At the PBEsol on r2SCAN geometries level, interstitial La in amorphous ZrB2 (initial guess: largest voids, structure relaxed, mean across sites) (remark: not checked against measurements; a learned potential made the glass) shows a solution energy (against bulk La) of 1.84 eV.
At the DD-PBE0 on r2SCAN geometries level, an extra Mo atom in amorphous MgSiO3 (charge +1, Fermi level at mid-gap, mean over cells' lowest sites) (remark: not checked against measurements; a learned potential made the glass; the glass settled further in some cells) shows a solution energy (against a free Mo atom) of -2.80 eV.
According to HSE06 on r2SCAN geometries, interstitial Mo in amorphous Na2Si2O5 (charge state +2, E_F at midgap, averaged over the lowest-energy site of each cell) (remark: not checked against measurements; a learned potential made the glass) has a solution energy (against a free Mo atom) of -3.80 eV.
At the r2SCAN meta-GGA level, interstitial Zr in amorphous Zr41Si11N48 (initial guess: largest voids, structure relaxed, mean across sites) (remark: not checked against measurements; a learned potential made the glass; the glass settled further at some sites) shows a solution energy (against bulk Zr) of -0.48 eV.
At the r2SCAN meta-GGA level, Si on Al's site in RhAl [Pm-3m] (remark: not checked against measurements) shows a solution energy (against bulk Si and bulk Al) of 1.13 eV.
According to r2SCAN meta-GGA, the V_Ta–P complex in cubic TaC [Fm-3m] (P uptake from PH3 with H2 evolution, at a site bordered by 3 C, counting the cost of creating the vacancy by moving one Ta to its elemental phase) (remark: not checked against measurements) has a solution energy (without zero-point energy) of 4.66 eV and a solution energy (with zero-point energy) of 4.48 eV.
According to PBEsol on r2SCAN geometries, interstitial Mg in amorphous Ni50Zr50 (initial guess: largest voids, structure relaxed, mean across sites) (remark: not checked against measurements; a learned potential made the glass) has a solution energy (against bulk Mg) of 0.65 eV and a solution energy at the easiest hop's saddle (against bulk Mg) of 1.74 eV.
According to r2SCAN meta-GGA, an interstitial Fe atom in tetragonal Ti2CN [I4_1/amd] (ordered phase of the alloy) (remark: not checked against measurements) has a solution energy (against bulk Fe) of 6.49 eV.
At the PBEsol on r2SCAN geometries level, Pd on O's site in IrO2 [P42/mnm] (remark: not checked against measurements) shows a solution energy (against bulk Pd and O2) of 6.29 eV.
At the PBEsol on r2SCAN geometries level, an Ag-for-Si substitution in orthorhombic Ni2Si [Pnma] (element-rich limits at μ_i = μ_i(pure element) or where a vacancy formation energy reaches zero, other compounds neglected) (remark: not checked against measurements) shows a solution energy (Ni-rich, Ag from bulk Ag) of 0.72 eV and a solution energy (Si-rich, Ag from bulk Ag) of 2.59 eV.
At the optB86b-vdW on r2SCAN geometries level, a Sc-for-Mo substitution in tetragonal MoSi2 [I4/mmm] (remark: not checked against measurements; may not be converged with the cell's size) shows a solution energy (against bulk Sc and bulk Mo) of 1.44 eV.
At the r2SCAN meta-GGA level, Fe on Al's site in Ti2AlC [P63/mmc] (remark: not checked against measurements) shows a solution energy (against bulk Fe and bulk Al) of 1.95 eV.